First-principles data

PdPtAgSb [F-43m] was studied in r²SCAN, where its modulus of elasticity in shear equals 23.1 GPa, its tensile modulus equals 65.8 GPa, its negative ratio of transverse to axial strain equals 0.43, its crystal density equals 12.8 g/cm³, its bulk modulus B equals 147 GPa and its universal anisotropy equals 5.1.
SrCo₃(PO₄)₃ [Imma] was studied in HSE, where its calculated smallest direct band-gap energy Eg,dir equals 1.52 eV.
CaPd(CO₃)₂ [R-3] was studied in r²SCAN, where its m*_DOS (electrons) equals 25 m₀, its conduction-band effective DOS at room temperature equals 3.1e+21 cm⁻³, its energy offset of the next same-spin conduction band equals 0.00 eV, its effective hole mass equals 6.3 m₀, its valence band DOS mass equals 12 m₀ and its effective density of states in the valence band at room temperature equals 1.1e+21 cm⁻³.
Within r2SCAN+SOC, TlInAl2Cl8 [R-3] is found to have an Eg (r2SCAN+SOC) of 4.14 eV.